First-principles data

HSE06 run on tetragonal pentaniobium trisilicide [I4/mcm], biaxially strained by -3.6% in the (110) plane, cell otherwise fixed finished: near-Fermi-level density of states (DOS, window half-width ≈ 0.4 eV) = 0.311 states/eV per atom
B1WC run on monoclinic ordered In0.375Ga0.5Al0.125N [Pm] finished: calculated direct band gap = 1.815 eV, median photon energy of the optical transitions = 7.865 eV